Simulation summary

[DFT-r2SCAN] SrAl2ZrO6 in R32, No. 155: average volume per atom = 10.2 A^3/atom